{"formula": "Sb2F5", "sg": "Pnnm", "xc": "r2SCAN+rVV10", "ΔHf [eV per atom]": -2.33}